Simulation summary

hydroxylated α-cristobalite SiO2(101) (single silanols, 4.9 OH/nm²), Sb atom (in C4H10O2Sb; bonded to 2 O, and to O of the surface) of the adsorbed product of the step O-H* + Sb(OEt)3 → O-Sb(OEt)2* + EtOH, θ = 0.61 nm⁻²; r²SCAN ΔSCF on r²SCAN+rVV10 geometries (remark: not checked against measurements; the product may have lower forms; less sure, as electrons probably drifted into a level that the hole pulls down); core-level Sb 3d5/2 binding-energy shift (relative to Sb bonded to 3 O in gaseous Sb(OEt)3) 0.23 eV; final-state (screening) part of the Sb 3d5/2 shift (relative to Sb bonded to 3 O in gaseous Sb(OEt)3) -0.55 eV